First-principles data

Q: What does HSE give for a vacancy–Zn defect pair (V_{N}–Zn_{Al}) in 2H-aluminum nitride (charge +1, spin 1/2, about Cs symmetry, nucleus: Al with 4 N at 1.87 to 1.92 Å, 2.99 Å from the atom with the most spin, mean of 2 alike) (remark: rough, as it's sensitive to the k-mesh; the isotropic part lacks core polarization)?
A: The aluminum-27 A-tensor principal value closest to zero is 9.72 MHz, the intermediate-magnitude principal component of A(²⁷Al) is 9.84 MHz and the principal ²⁷Al hyperfine coupling of largest magnitude is 11.8 MHz.

Task: estimate the HSE06 on r²SCAN geometries result for an O atom (bonded to 2 Ga and 1 Zn; 3.68 Å from the defect) at an O vacancy (charge +2; the missing O was bonded to 2 Ga and 1 Zn; nearest metals Ga at 1.9 Å, Ga at 2.2 Å, Zn at 2.5 Å, Ga at 3.4 Å and Ga at 3.5 Å) in Ga-Zn-O in the amorphous phase (Ga:Zn at. ratio 2:1) (remark: such values missed their lab check; a learned potential made the glass).
Answer: ¹⁷O quadrupole coupling constant (C_Q) 4.85 MHz

Task: estimate the binary-encounter-Bethe (BEB) theory on G0W0 levels//ωB97X-D3(BJ) result for gaseous CuF(hfac) (name: fluoro(hexafluoroacetylacetonato)copper) (remark: not checked against measurements).
Answer: maximum total electron-impact ionization cross section 21.3 Å² and position of the maximum in the electron ionisation cross-section 116 eV

Q: What does r²SCAN+rVV10 give for a neutral O atom on As's site in clean GaAs(111)B-2×2 (1.66 nm² cell)?
A: The mean O-host bond length, fifth atomic layer is 2.00 Å.

Task: estimate the HSE06 on r²SCAN geometries result for an O atom (bonded to 4 In; 3.05 Å from the defect) at an O vacancy (charge 0; the missing O was bonded to 3 In and 1 Zn; nearest metals In at 2.0 Å, In at 2.2 Å, In at 2.5 Å, Zn at 3.3 Å and In at 3.5 Å) in amorphous In-Zn oxide (In:Zn = 5:1) (remark: such values missed their lab check; a learned potential made the glass; it may ionize in a larger cell).
Answer: ¹⁷O quadrupole coupling constant (C_Q) 2.11 MHz

Task: estimate the HISS result for a substitutional Fe impurity at the Hf site (Fe_{Hf}) in HZO [#7] (net spin moment: 6 μB for charge 0, 5 μB for charge -1) (remark: the same atoms are lower as another defect; the spin is unsure; such values missed their lab check).
Answer: classical (Franck-Condon) emission energy for radiative electron capture at charge 0 3.61 eV and vertical photoionization energy for electron emission from charge state -1 6.49 eV

Task: estimate the ωB97X-D3(BJ) result for the homogeneous gas-phase protolytic reaction between NbH₃Cl₂ and H₂ producing NbH₄Cl and HCl.
Answer: d(Nb-Cl) for the reacting bond of reactant 1 2.26 Å, Mayer bond order (MBO) of the reactive Nb–Cl bond in the first reactant 1.11, atomic charge of Nb in the first reactant from Hirshfeld population analysis 0.62 e, length of the reacting H–H bond in the second reactant 0.76 Å and Mayer bond order of the reacting H–H bond in the second reactant 1.00

Q: What does ωB97M-V//ωB97X-D3(BJ) give for gaseous Cu(Me-amd)2⁺ (cation of: bis(N,N'-dimethylacetamidinato)copper) (remark: a ground state's spin is unsure)?
A: The spin multiplicity of the ground state is 3.

Task: estimate the HSE06-D3(BJ)//r²SCAN+rVV10 result for the reaction GeCl3* + H* → GeCl2* + HCl(g) (elimination from an adsorbed fragment; the group's Cl leaves with the other site's H, and its Ge atom bonds to that site) at two bonded surface atoms (Ge-GeCl3 and Ge-H) on otherwise H-terminated Si(110) (A_cell = 1.25 nm²) (remark: its k-points omit Γ, so the gap may be too wide).
Answer: calculated initial band gap E_g of the thin slab with its surface states 2.48 eV, vacuum-referenced highest occupied level of the unreacted slab -6.26 eV, E_LUMO of the slab vs. vacuum (before the step) -3.78 eV, calculated final-state band gap E_g of the thin slab (with surface states, without any gas-phase product) 2.05 eV, post-reaction HOMO level of the slab relative to E_vac (any gaseous by-product removed) -6.02 eV and lowest unoccupied energy level of the product slab with respect to vacuum, without any gaseous by-product -3.97 eV

Q: What does HISS give for Re on Ga's site in β-Ga2O3 [C2/m] (on the Ga site with 4 O neighbours at a mean 1.84 Å, net spin 0 μB at charge +4 and 1 μB at charge +3, in a metastable form at charge +3) (remark: such values missed their lab check)?
A: The classical (Franck-Condon) emission energy for radiative electron capture at charge +4 is 2.23 eV.

Task: estimate the r²SCAN result for a freestanding 1.3-nm-thick (0001)-oriented thin film of tantalum nitride [#187] (ordered array of 6.7 hydrogen adatoms per nm² on the upper face of 9 atomic layers ending in tantalum on both sides).
Answer: relaxed interlayer distance between layers 1 and 2 from the top 1.453 Å, relaxed interlayer distance between layers 2 and 3 from the top 1.430 Å and relaxed interlayer distance between layers 3 and 4 from the top 1.443 Å

Task: estimate the RPBE ΔSCF on r²SCAN+rVV10 geometries result for a C atom (bonded to 3 H and Si; one of 2 alike) of intact adsorbed SiMe2(NMe2)2 on uncovered (111) face of platinum (coverage 0.94 × 10¹⁴ cm⁻²) (remark: not checked against measurements).
Answer: vacuum-referenced C 1s binding-energy shift (work function of the adsorbate-free surface added) vs. gas-phase SiMe2(NMe2)2 (C bonded to 3 H and Si) 0.21 eV

Task: estimate the r²SCAN result for an O atom (bonded to 3 Ga at 1.83 to 1.91 Å) in amorphous In-Ga-Zn oxide (In:Ga:Zn = 1:2:1) (defect-free, quenched sample 7) (remark: such values missed their lab check; a learned potential made the glass).
Answer: ¹⁷O quadrupole coupling constant (C_Q) 5.75 MHz and EFG asymmetry parameter η 0.20

Q: What does HSE06 on r²SCAN geometries give for an O atom (bonded to 1 In, 1 Ga and 1 Zn; 1.65 Å from the defect) at interstitial H (charge -1; as a hydroxyl; nearest metals Zn at 2.4 Å, In at 2.6 Å, Ga at 2.6 Å, Ga at 2.6 Å and Zn at 2.7 Å) in amorphous InGaZnO_x (In/Ga/Zn molar ratio 1/3/6) (remark: such values missed their lab check; a learned potential made the glass; metals trap two of the electrons, and in HSE06 such forms are almost never as stable as charge +1)?
A: The ¹⁷O quadrupole coupling constant (C_Q) is 4.11 MHz.

Task: estimate the r²SCAN+rVV10//rev-vdW-DF2 result for Al(CH3CH(CH2)CH3)2(dmap) adsorbed on Al/Cu-terminated η2-CuAl(001) (axes b < c < a) (dmap: 1-dimethylamino-2-propoxide) (remark: the same calculation in rev-vdW-DF2 missed its lab check on binding energies).
Answer: Gibbs adsorption energy within the harmonic approximation at 200 °C and 10 Pa -0.96 eV, Gibbs adsorption energy within the harmonic approximation at 300 °C and 10 Pa -0.64 eV and Gibbs adsorption energy within the harmonic approximation at 400 °C and 10 Pa -0.33 eV

Q: What does ωB97M-V//ωB97X-D3(BJ) give for the gas-phase dissociative ionization e⁻ + Hf(NMe2)3(NSi2H6) → Hf(NMe2)2(NSi2H6)⁺ (rearranged) + NMe2 + 2 e⁻ (remark: not checked against measurements)?
A: The E_th (thermochemical, 0 K) is 9.19 eV.

Q: What does r²SCAN+rVV10 give for wz-Zn₀.₆₇Mg₀.₃₃O with In and compensating vacancies on 4.17% and 2.08% of the cation lattice sites, respectively (σ = 0, monodomain, single SQS configuration, Zn₂₉Mg₁₆In₂O₄₈) (remark: not checked against measurements; functionals disagree widely)?
A: The piezoelectric coefficient e33 is 1.79 C m⁻².

Q: What does r²SCAN+rVV10 give for the reaction O-TiCl3* + H2O → O-TiCl2(OH)* + HCl (co-reactant's ligand exchange; following O-H* + TiCl4 → O-TiCl3* + HCl; the grafted Ti is bonded to two O and one OH of the surface) on hydroxylated monoclinic-phase ZrO₂(001) at 7.5 bridging OH per nm² (A_cell = 1.07 nm²)?
A: The newly formed Ti–O bond distance in the final state is 2.01 Å and the newly formed H–O bond distance in the final state is 0.96 Å.

Task: estimate the rev-vdW-DF2 result for Co/Si-terminated CoSi₂(110) with O at the transition state for inward diffusion (1.2 O atoms per nm², between the lowest-energy site up to 2.15 Å below the surface and the lowest-energy site 2.15–4.3 Å below it).
Answer: frozen-host vibration frequency of the oxygen atom for the softer of its two modes transverse to the path 382 cm⁻¹ and vibrational wavenumber of O in the frozen host (upper of two modes normal to the path) 662 cm⁻¹

Task: estimate the HSE06 ΔSCF on r²SCAN+rVV10 geometries result for a C atom (in a molecule with no bond to the surface; bonded to H, 2 C and Hf; one of 8 alike) of intact adsorbed Hf(MeCp)2Me(OMe) on (101)-oriented α-cristobalite SiO₂ with a single-silanol surface concentration of 4.9 × 10¹⁴ cm⁻² (coverage 0.61 × 10¹⁴ cm⁻²) (remark: not checked against measurements).
Answer: core-level C 1s binding-energy shift (relative to C bonded to H, 2 C and Hf in gaseous Hf(MeCp)2Me(OMe), a mean over 8 such atoms) 0.18 eV

Task: estimate the r²SCAN result for vacancy-assisted diffusion of substitutional S on O sites in theta-alumina (path: the lowest for long-range travel along one line, charge 0) (remark: not checked against measurements).
Answer: migration barrier 4.04 eV, pressure derivative of the migration barrier, dE_m/dP 5.7 Å3, rate of change of the diffusion barrier with equibiaxial tensile strain in the (001) plane -193 meV/% and dE_m/dε (uniaxial stress ∥ [100], tensile ε > 0) -31 meV/%

Q: What does r²SCAN give for an O atom (neighbours Ga at 1.85 Å (which has 4 O), Ga at 1.89 Å (4 O), Ga at 2.05 Å (5 O); 2.8 Å from the defect) at an O vacancy (charge +2; the missing O was bonded to 1 In and 2 Ga; nearest metals In at 2.1 Å, Ga at 2.2 Å, Ga at 2.4 Å, Ga at 3.0 Å and Ga at 3.7 Å) in In-Ga-O in the amorphous phase (In:Ga at. ratio 1:2) (remark: not checked against measurements; a learned potential made the glass; includes a lasting rearrangement of the glass; without the cell's charged background, about 0.2 eV higher per unit of positive charge; with the core hole its sign may differ)?
A: The initial-state O 1s core-level binding energy shift relative to the O average in the defect-free film is 0.40 eV and the initial-state O 1s core-level shift (CLS) from the same atom's binding energy in the pristine structure is 1.23 eV.

Q: What does r²SCAN+rVV10 give for the band of the rock of NH2 bonded to two Hf (one mode per cell) at the reacting site after the step N-H* + MoO2Cl2 → N-MoO2Cl* + HCl on monoclinic HfO₂(001) surface after amination, with 3.8 bridging NH₂ per nm² and 3.8 bridging OH per nm² (1.1 nm² per periodic cell) (remark: such values missed their lab check in r2SCAN+rVV10; the product may have lower forms)?
A: The harmonic vibrational frequency is 572 cm⁻¹.

Q: What does r²SCAN+rVV10 give for the reaction Te(C2H5)2(g) → TeC2H5* + C2H5* (dissociative adsorption) at the two atoms of one dimer (bare As and bare As) on clean GaAs(001) with the c(4×4)β reconstruction (middle dimer in its block, cell area 1.28 nm²) (remark: not checked against measurements)?
A: The adsorption energy of the reactant before it reacts (negative values mean binding) is -0.69 eV and the ΔE_rxn from the separated reactants to the product is -0.19 eV.

Task: estimate the r²SCAN+rVV10 result for a surface Mo atom (bonded to 10 Mo, and to 2 C and Ru of the adsorbate; 0.1 Å above the adsorbate-free surface's top heavy atom) beside intact adsorbed Ru(EtCp)2 on uncovered (110) face of molybdenum (coverage 0.89 × 10¹⁴ cm⁻²) (remark: partly dissociated, with a bond stretched by over 18%).
Answer: smallest bond length d(Mo–Mo) 2.69 Å, maximum Mo–Mo bond length 3.18 Å, shortest surface–adsorbate Mo–C distance 2.23 Å, longest surface–adsorbate Mo–C bond 2.52 Å and Mo–Ru(ads) bond length 2.53 Å

Q: What does LAK ΔSCF on r²SCAN geometries give for an O atom (bonded to 3 Al at 1.75 to 1.80 Å; 2.6 Å from the defect's centre; 4.3 Å into the amorphous Al2O3 from the electrode's outer plane) at interstitial F (2.0 Å into the amorphous Al2O3 from the electrode's outer plane) in a stack of TaN(001)/a-Al₂O₃/TaN(001) stack with 4.8 extra O atoms per nm² (remark: atoms' shifts narrowly missed their lab check; one small model of the interface; the stack has a lower, rebuilt form)?
A: The O 1s binding energy shift with respect to the same atom without the defect is 0.35 eV.

Q: What does ωB97M-V//r²SCAN+rVV10 give for the reaction O-H* + WF6 → O-WF5* + HF (first ligand exchange) on hydroxylated hexagonal La₂O₃(0001) (10.0 OH nm⁻²) (in-plane supercell area 1.20 nm²) (remark: r2SCAN+rVV10 missed its lab check on barriers; a higher saddle may lie on the way; a more strongly bound state lies off this path; other bonds change too)?
A: The activation energy with respect to the adsorbed reactant is 1.05 eV.

Task: estimate the optB86b-vdW on r²SCAN geometries result for a substitutional Zn impurity at the W site (Zn_{W}) in tungsten carbide [#187] (chemical potentials bounded by the elemental phases or spontaneous vacancy formation, competing compounds not considered) (remark: not checked against measurements).
Answer: defect formation energy of dissolved Zn, W-rich chemical potentials, bulk Zn reference 4.79 eV and defect formation energy of dissolved Zn, C-rich chemical potentials, bulk Zn reference 4.30 eV

Q: What does TASK give for indium on the hafnium site near the interface of a-HfO₂ on a-InGa₃Zn₂O₈ (a-HfO₂ side, 0.6 Å from interface 2, site with 6 O nearest neighbors) (remark: one site in one model; shallow levels aren't counted; includes a wider rearrangement of the stack)?
A: The stable charge state at the VBM of amorphous InGa₃Zn₂O₈ is 1 e and the equilibrium defect charge in the n-type limit, E_F = E_C of amorphous InGa₃Zn₂O₈ is -1 e.

Q: What does LDA give for B/La co-substituted AlN in the layered hexagonal phase, kept flat, with cation-site fractions of 4.17% and 4.17%, respectively (fully relaxed Al₄₄B₂La₂N₄₈ supercell, one special quasi-random structure) (remark: not checked against measurements)?
A: The energy above the wurtzite phase is 267.0 meV per formula unit.

Q: What does r²SCAN give for Cu₆Sn₅ [#15] (η′-phase structure, axes b < c < a, β = 98°, in shear on (100) along [010], other stresses relaxed)?
A: The energy increase ΔE relative to the unsheared crystal at 1.4% shear strain is 0.5 meV/atom, the energy increase ΔE relative to the unsheared crystal at 3.5% shear strain is 2.7 meV/atom, the energy increase ΔE relative to the unsheared crystal at 7% shear strain is 10.9 meV/atom, the energy increase ΔE relative to the unsheared crystal at 10.5% shear strain is 24.4 meV/atom, the energy increase ΔE relative to the unsheared crystal at 14% shear strain is 43.1 meV/atom and the energy increase ΔE relative to the unsheared crystal at 17.5% shear strain is 65.4 meV/atom.

Q: What does RPBE ΔSCF on r²SCAN+rVV10 geometries give for a W atom (in Cl2OW; bonded to O and 2 Cl, and to 2 Rh of the surface) of reacted WOCl4 (split into Cl2OW (on Rh) and 2 × Cl (on Rh)) on uncovered (111) face of rhodium (coverage 1.01 × 10¹⁴ cm⁻²) (remark: not checked against measurements; other products may be lower; less sure for a transition metal in a compound)?
A: The ΔBE(W 4f7/2) vs. W bonded to O and 4 Cl in WOCl₄(g) (adsorbate-free surface work function added) is -4.71 eV.